HISS predicts that the H_i–Si_Al pair in corundum (Al2O3) (spin magnetic moments of 1 and 0 μB in charge states -1 and -2, respectively, metastable in charge state -1) (remark: it has rearranged away from the named sites; such barriers missed their lab check, and real ones can be far lower) has a classical barrier for electron capture at charge state -1 (configuration-coordinate diagram) of 0.00 eV and a Marcus barrier for electron capture in charge state -1 of 0.00 eV.
r2SCAN ΔSCF on r2SCAN+rVV10 geometries predicts that a C atom (bonded to 3 H and In; C-In 2.16 Å) of intact adsorbed InMe3 on bare (-111) surface of monoclinic ZrO2 (at a coverage of 0.75/nm²) (remark: not checked against measurements) has a C 1s core-level shift relative to C bonded to 3 H and In in gas-phase InMe3 of -1.02 eV, an initial-state part of the C 1s shift relative to C bonded to 3 H and In in gaseous InMe3 of -0.09 eV and a final-state effect in the C 1s core-level binding energy shift with respect to C coordinated to 3 H and In in gas-phase TMIn of -0.93 eV.
PBEsol on rescaled r2SCAN geometries gives a substrate-free layer, 3 nm thick, parallel to the (010) plane of NiSi (No. 62) (18 atomic layers thick, top surface covered by an ordered hydrogen overlayer at 3.5 atoms nm⁻², T = 300 K, current ∥ [001]) (remark: not checked against measurements) a Sharvin conductance per unit width with EF shifted by -0.2 eV of 13.5 G₀/nm, a Sharvin conductance per unit width with EF shifted by -0.1 eV of 14.1 G₀/nm, a Sharvin conductance per unit width with EF shifted by +0.1 eV of 13.7 G₀/nm and a Sharvin conductance per unit width with EF shifted by +0.2 eV of 14.2 G₀/nm.
r2SCAN on HSE06 geometries predicts that the point defect Pt_C in diamond (C) (charge -1, spin 3/2, about Td symmetry, nucleus: Pt with 4 C at 1.88 Å, part of the defect and with the most spin) (remark: transition-metal guests' couplings missed their lab check; much of the isotropic part may be the PAW potential's error; the orbital term is left out, and may be large; in a test radical the isotropic part was over 25% off the all-electron value) has an isotropic hyperfine interaction a_iso with platinum-195 of -650 MHz.
ωB97M-V/SMD//B3LYP-D4 gives the second transition state in the aqueous oxidation of the Si-Si bond of SiH2(OH)-SiH3 (a cluster model of silicon) by H2O2 with F⁻ (3 further explicit waters, etchant at 1 mol/L, its parts already together, multistep oxidation; at this point: 2 H transfers) a Wiberg bond order between the central Si and the leaving Si of 0.90, an IAO charge on the central Si atom of 0.89 e and a net atomic charge of the leaving Si from IAO population analysis of 0.28 e.
rev-vdW-DF2//r2SCAN+rVV10 predicts that the reaction HCl(g) → Cl(surface) + 1/2 H2(g) on reconstructed clean β-Si3N4(0001) surface after adsorption of 2.7 Cl/nm² (1.50 nm² surface cell) (remark: not checked against measurements; a rebuilt layer, which a real surface needn't reach; its edge-sharing tetrahedra may be unusually reactive) has a mean energy of reaction for building up this coverage from zero of -1.24 eV.
optB88-vdW//rev-vdW-DF2 predicts that the dissociation of adsorbed Ru(CH2CHCHCH2)(CO)3 into adsorbed Ru(CH2CHCHCH)(CO)3 and H on NH-precovered Ru(0001) (7.5 NH per nm²) (surface cell area 1.59 nm²) (remark: the same calculation in rev-vdW-DF2 missed its lab check on clean surfaces' barriers; the layer has a lower arrangement that the search missed; it binds differently on the clean surface) has a TS energy shift, covered minus clean surface, gas-referenced of 1.57 eV.
r2SCAN on HSE06 geometries gives the W_Hf–Si_Hf pair in baddeleyite-type HfO2 (charge -2, spin 1, about C1 symmetry, nucleus: O with 1 Si at 1.67 Å, 1 Hf at 2.15 Å and 1 W at 2.15 Å, 2.15 Å from the atom with the most spin) (remark: may be spin-contaminated) a quadrupolar coupling constant χ of oxygen-17 of -3.48 MHz and a net unpaired spin inside the atomic Voronoi polyhedron of 0.025 electrons.
harmonic transition-state theory on RPBE//rev-vdW-DF2 predicts that the reaction CoCp(CO)2* → Co(cyclo[CCHCHCHCH])(CO)2* + H* on Co/Si-terminated CoSi(100) precovered with 15.4 H per nm² (surface cell area 1.56 nm²) (remark: the barrier may be too high, as the path starts above the reactants' lowest state; may be too fast, as any rise to the separated fragments isn't counted) has a log10(reaction probability per collision from the gas) at 300 °C, site blocking by the layer ignored of -15.6.
harmonic transition-state theory on r2SCAN+rVV10//rev-vdW-DF2 gives the conversion of adsorbed CCHCHCHCCHCHC and adsorbed oxygen into adsorbed CCHCHCCCHCHC and adsorbed OH on Pt(111) (remark: the same calculation in rev-vdW-DF2 missed its lab check on barriers) a lg(kf/s⁻¹) at 200 °C, site-normalised, unit coverages of -0.2, a lg(kf/s⁻¹) at 300 °C, site-normalised, unit coverages of 2.1, a lg(kf/s⁻¹) at 400 °C, site-normalised, unit coverages of 3.7 and a common logarithm of the rate constant of the back reaction in s⁻¹ per site, at 300 °C and unit coverages of 3.3.
r²SCAN predicts that an O atom (bonded to 2 Ga and 1 Zn; 2.61 Å from the defect) at an O vacancy holding one H (charge +1; as H on metal; the missing O was bonded to 2 Ga and 1 Zn; nearest metals Ga at 1.8 Å, Ga at 2.2 Å, Zn at 2.4 Å, Ga at 2.9 Å and Ga at 3.1 Å) in amorphous gallium-zinc oxide (5:1 Ga:Zn) (remark: not checked against measurements; a learned potential made the glass; without the cell's charged background, about 0.2 eV higher per unit of positive charge; with the core hole its sign may differ) has a ΔEB(O 1s, initial state) with respect to the pristine-film O average of 0.13 eV and a change in the atom's initial-state O 1s binding energy on introducing the defect of 0.12 eV.
HSE06 predicts that Ni on Si's site in Si2N2O (Cmc21) (net spin 3 μB at charge -1 and 2 μB at charge -2) has an ε(1-/2-) − Ev of 3.37 eV and an Ec − ε(1-/2-) of 3.23 eV.
RPBE//r2SCAN+rVV10 predicts that the reaction H* + H* → H2(g) (recombinative desorption) at neighbouring atoms of two dimers in one row (Ge-H and Ge-H) on otherwise clean Ge(001)-2×1 in which one Ga atom replaces the first atom's dimer partner (2.56 nm² surface cell) (remark: r2SCAN+rVV10 missed its lab check on barriers) has a forward reaction barrier, Ea,fwd of 1.35 eV and a reverse barrier from the adsorbed products of 0.54 eV.
r2SCAN + transition-state theory predicts that O-site vacancy in 1:5 Ga:Zn amorphous oxide (cation atomic ratio) (150-atom supercell, sample 1) (remark: a learned potential made the glass; not checked against measurements) has a log D (base 10, D in cm²/s) at 100 °C with EF pinned at the CBM and trapping in the 0 charge state of -20.5, a log D (base 10, D in cm²/s) at 200 °C with EF pinned at the CBM and trapping in the 0 charge state of -16.5, a log D (base 10, D in cm²/s) at 300 °C with EF pinned at the CBM and trapping in the 0 charge state of -13.8 and a log D (base 10, D in cm²/s) at 400 °C with EF pinned at the CBM and trapping in the 0 charge state of -12.0.
LAK on r2SCAN geometries predicts that a Ga atom (neighbours O at 1.82, 1.85, 1.88 and 1.97 Å; nearest metal Ga at 2.82 Å; 2.32 Å from the defect) at an O vacancy (charge +2; the missing O was bonded to 4 Ga; nearest metals Ga at 2.1 Å, Ga at 2.1 Å, Ga at 2.3 Å, Ga at 2.4 Å and Ga at 3.1 Å) in amorphous Ga2O3 (a-Ga2O3) (remark: such values missed their lab check; a learned potential made the glass) has a gallium-71 quadrupolar coupling C_Q of 40.4 MHz and an asymmetry ηQ of the quadrupole coupling tensor of 0.55.
rev-vdW-DF2 gives the band of the skeletal bend at CH bonded to two C and Pt (mixed with the skeletal bend at Pt bonded to eight C; bend of CH bonded to two C and Pt; one mode per cell) at the reacting site after the step Pt(MeCp)Me3 → C9H15Pt* + H* (Pt(MeCp)Me3 dissociates at a C-H bond of the ring's methyl) on bare Ir(111) surface (cell area 1.0 nm²) (remark: such values missed their lab check in r2SCAN+rVV10; the product may have lower forms) a harmonic frequency of 794 cm⁻¹.
LAK on r2SCAN geometries predicts that a Ga atom (bonded to 4 O; 3.93 Å from the defect) at interstitial H (charge -1; as H on metal; nearest metals Ga at 1.5 Å, Zn at 2.2 Å, Ga at 2.7 Å, Ga at 3.2 Å and Zn at 3.7 Å) in amorphous gallium-zinc oxide (2:1 Ga:Zn) (remark: such values missed their lab check; a learned potential made the glass; usually not the lowest form at this charge) has a gallium-71 quadrupolar coupling C_Q of 16.7 MHz.
PBEsol on r2SCAN+rVV10 geometries gives a shorted MIM capacitor with a wurtzite Al0.67Sc0.33N(0001) dielectric and Mo(110) electrodes (8 cation planes thick, ordered alloy with zigzag chains of the rarer cation, bcc Mo strained to fit the film, abrupt single-domain model, with 1/3 H added for each outermost cation at its top interface) (remark: not checked against measurements; such voltages were far off in lab checks, mostly with the wrong sign) a top-minus-bottom electron barrier asymmetry at D = 0, expressed as a voltage of 0.00 V.
LAK on r2SCAN geometries gives an O atom (bonded to 1 In, 1 Ga and 1 Zn; 3.22 Å from the defect) at an O vacancy with one H 2.1 Å away (charge -1; as H on metal; the missing O was bonded to 1 Ga and 3 Zn; the metals nearest to the vacant site are Ga at 1.7 Å, Zn at 1.8 Å, Zn at 2.0 Å, Zn at 2.6 Å and Zn at 2.7 Å) in amorphous InGaZnO4 (cooled at 270 K/ps) (remark: such values missed their lab check; a learned potential made the glass; it may ionize in a larger cell; metals trap two of the electrons, and in HSE06 such forms are almost never as stable as charge +1; includes a lasting rearrangement of the glass) a ¹⁷O NMR quadrupolar coupling parameter C_Q of 3.86 MHz.
rev-vdW-DF2 predicts that an ordered monolayer of the amine C8H19N (R-NH2 → RNH2*, R = octyl) on clean hexagonal La2O3(0001) (3.74 molecules/nm², 2 per cell) (remark: this kind of calculation missed its lab check) has an adlayer thickness from the outermost atom of the uncoated surface to that of the adsorbates, disregarding hydrogen of 8.2 angstrom.
PBEsol on HSE06 geometries gives the Li_Zn–Cu_Zn pair in B4 ZnO (charge 0, spin 1, about Cs symmetry, nucleus: Zn with 4 O at 1.96 to 2.01 Å, 3.3 Å from the atom with the most spin, mean of 2 alike) a ⁶⁷Zn quadrupolar coupling constant CQ of 7.07 MHz and a net unpaired spin inside the atomic Voronoi polyhedron of 0.007 electrons.
CCSD(T)//ωB97X-D3(BJ) gives the homogeneous gas reaction in which InHCl2 and BH3 swap ligands to yield InH2Cl and BH2Cl (remark: not checked against measurements) a H(products) − H(reactants) at 298 K of 12.2 kJ/mol.
HISS gives O on C's site with added H near the interface of nitrided SiO2 on the polar faces of 4H-SiC (0.9 Å into the 4H-SiC from interface 1, the Si face, (0001), of 4H-SiC against nitrided SiO2) (remark: one site in one model; the same calculation in HSE06 missed its lab check) a thermodynamic charge-state transition energy (+3/+1) measured from the valence band top of 4H-SiC of 0.99 eV and a thermodynamic charge-state transition energy (+1/-1) measured from the valence band top of 4H-SiC of 3.14 eV.
binary-encounter-Bethe (BEB) theory on G0W0 levels//ωB97X-D3(BJ) gives gaseous MoO(acac)2 (name: bis(acetylacetonato)oxomolybdenum) (remark: not checked against measurements) a total cross section for ionization by electron impact at 8 eV of 0.521 Å², a total cross section for ionization by electron impact at 10 eV of 1.34 Å², a total cross section for ionization by electron impact at 12 eV of 2.78 Å², a total cross section for ionization by electron impact at 15 eV of 6.27 Å², a total cross section for ionization by electron impact at 20 eV of 14.4 Å² and a total cross section for ionization by electron impact at 30 eV of 26.4 Å².